DFT results

Task: estimate the HSE06@PBE result for LuTaO$_4$ (lutetium tantalate) in P$\bar{4}$m2 (15 GPa).
Answer: computed E$_g$ (direct) 5.006 eV

Task: estimate the DFT (PBEsol) result for RbNaCO$_3$ in P3m1 (-0.5% uniaxial strain parallel to [0001]).
Answer: unit-cell parameter a 5.558 Å, cell parameter along the c axis 7.064 Å, theoretical density 2.960 g/cm³, average distance from each atom to its closest neighbor 1.753 Å, shortest Na–X distance (X in the first shell) 2.409 Å and longest Na bond length in the first coordination shell 3.417 Å

Task: estimate the DFT (PBEsol) result for TiSiO$_4$ (titanium orthosilicate) in C2 (+1.5% equibiaxial strain in (001), other strain components zero) (remark: doubtful).
Answer: strain energy per atom 6.709 meV atom⁻¹

Q: What does WC give for CoNiGe$_2$ in Pmn2$_1$ (+2% isotropic strain within the (001) plane)?
A: The DOS near E$_F$ (about ±0.2 eV) is 0.441 states/eV per atom.

Q: What does vdW-DF give for CoCu$_3$ in Pmm2 (remark: doubtful)?
A: The mean Fermi speed is 2.941 10⁵ m/s.

Task: estimate the DFT (PBEsol) result for TaInS$_2$ in P$\bar{6}$m2.
Answer: computed band gap 0.00 eV

Q: What does DFT (PBEsol) give for Sr$_2$GaTaO$_6$ (strontium gallium tantalate) in I4/m (-3% uniaxial strain parallel to [001]) (remark: without LO-TO splitting)?
A: The highest optical phonon frequency at Γ is 871 1/cm.

Task: estimate the DFT (PBEsol) result for ordered Mg$_{0.5}$Zn$_{0.5}$O in P3m1 (uniaxial ε_[0001] = -3%, ε$_⊥$ = 0).
Answer: average distance from each atom to its closest neighbor 1.956 Å, shortest O–X distance (X in the first shell) 1.948 Å and longest O bond length in the first coordination shell 1.973 Å

Task: estimate the DFT-LDA result for PtNiGeSi in P2$_1$ (-2.25% uniaxial strain parallel to [100]).
Answer: V/N 13.6 A^3/atom

Q: What does HSE06 hybrid DFT give for Sc$_3$AlGaN$_5$ in Imm2 (+2.25% isotropic strain within the (010) plane)?
A: The computed E$_g$ (direct) is 2.212 eV.

Task: estimate the MS2 result for Ga$_2$InAlSb$_4$ in P3m1 (remark: doubtful: it includes the strain energy of another functional's geometry).
Answer: heat of formation -0.12 eV per atom

Q: What does MACE-MPA-0 (machine-learned potential) give for monoclinic Ba$_2$BiTaO$_6$?
A: The V/N is 16.3 A^3/atom.

Q: What does PBE+D3(BJ) give for MoVS$_4$ in P$\bar{6}$m2 (+1% equibiaxial strain in (0001), other strain components zero)?
A: The magnetic moment per atom is 0.13 μB/atom.

Q: What does DFT (PBE) give for ordered Sn$_{0.75}$Ge$_{0.25}$O$_2$ in Cmmm?
A: The energy relative to the ordered Pmm2 structure is -10.91 meV atom⁻¹.

Q: What does PW91 give for In$_3$Bi in Fm$\bar{3}$m?
A: The DOS near E$_F$ (about ±0.2 eV) is 0.541 states/eV per atom.

Q: What does Stillinger-Weber (force field) give for ordered Cd$_{0.5}$Zn$_{0.5}$Se in P3m1?
A: The incompressibility is 60 GPa.